DFT results

[LAK on r2SCAN geometries] low-density amorphous InGaZnO4 (5.53 g/cm³), Zn atom (bonded to 4 O at 1.96 to 2.09 Å), defect-free, melt-quenched sample 7 (remark: such values missed their lab check; a learned potential made the glass): quadrupole coupling C_Q of ⁶⁷Zn = -26.8 MHz